crystal & space group & theory & remark & enthalpy of mixing ΔH$_{mix}$ from the R3m end members CdAl$_4$P$_4$S and CdAl$_4$As$_4$S [meV per atom] \\
\hline
Al$_4$CdAs$_2$P$_2$S & Pm & r2SCAN0 & doubtful: it includes the strain energy of another functional's geometry & 4.277 \\